Computed values

Ti2MoAu (space group P4/mmm) by r²SCAN => volume 16.2 Å³ per atom
GaO (space group Immm) by GAM => volume 14.6 Å³ per atom
SrPd2GeP (space group I4mm) by LDA => volume 17.8 Å³ per atom
Ta2TiSi2C5 (space group P3m1) by OFR2 => volume 12.4 Å³ per atom